Calculations on an In vacancy near the interface of Al2O3 on In-terminated InP(001) (0.2 Å into the InP from interface 1, the upper cation-terminated (001) face of InP against Al2O3, at a site bonded to 3 O + 2 P) with HSE06 (remark: one site in one model; the defect moves or rebonds away from this site; this method missed its lab check) yield an isotropic P-31 hyperfine coupling of the atom with the most spin (charge state +2) of 1381.6 MHz.